Simulation summary

Q: What does r2SCAN give for CaCd3 [Pm-3m]?
A: The net magnetic moment is 0.00 μB per atom.

Q: What does r2SCAN give for NaCuTe [Pnma]?
A: The calculated band gap is 1.11 eV.

Task: estimate the linear response in r2SCAN result for Lu2RuZn [P4/mmm].
Answer: electron-phonon coupling λ in r2SCAN 0.39

Task: estimate the r2SCAN+rVV10 result for RbGeICl2 [Cm].
Answer: density 3.41 g/cm³, energy above competing phases 37 meV/atom and cohesive energy 3.10 eV/atom

Q: What does optB86b-vdW give for Zr5HTe4 [I4/m]?
A: The net magnetic moment is 0.00 μB per atom.

Q: What does r2SCAN+rVV10 give for Lu2SnC [P63/mmc] (wavelength: 633, thickness: 10)?
A: The least plasma energy over polarisations is 1.47 eV, the reflectance at 633 nm is 57 %, the plasmonic quality −ε1/ε2 at 633 nm is 0.28, the lightness L* is 78, the redness a* is 1 and the yellowness b* is 5.

Q: What does r2SCAN+rVV10, calibrated give for GdSbO2Br2 [P4mm]?
A: The isomer shift of ¹²¹Sb is -8.61 mm/s.

Task: estimate the r2SCAN result for CdPt3O6 [Cmmm].
Answer: mean electron effective mass 2.82 electron masses

Q: What does PBEsol give for SrPb(CO3)2 [R3m]?
A: The formation energy is -1.88 eV per atom.

Task: estimate the Boltzmann equation in PET-MAD, on a structure that the potential relaxed and DFT didn't result for monoclinic LuOF (temperature: 300).
Answer: mean lattice thermal conductivity at 300 K by the Boltzmann equation in a learned potential 7.16 W/(m K), lattice thermal conductivity in its best direction at 300 K by the Boltzmann equation in a learned potential 8.81 W/(m K), lattice thermal conductivity in its worst direction at 300 K by the Boltzmann equation in a learned potential 5.32 W/(m K), ratio of the best direction's lattice thermal conductivity to the worst's at 300 K by the Boltzmann equation in a learned potential 1.65, mean lattice thermal conductivity with one isotope of each element at 300 K by the Boltzmann equation in a learned potential 7.16 W/(m K) and mean width of the phonons, as a share of their frequency, at 300 K by the Boltzmann equation in a learned potential 2.0 %

Q: What does r2SCAN give for Cs2Na3(CN2)2(N3) [P1]?
A: The volume is 17.9 Å³ per atom.

Task: estimate the a learned potential, at 300 K with vibrations, on a structure that the potential relaxed and DFT didn't result for DyRhBi [P-62m].
Answer: volume at 300 K with vibrations by a learned potential 21.96 Å³ per atom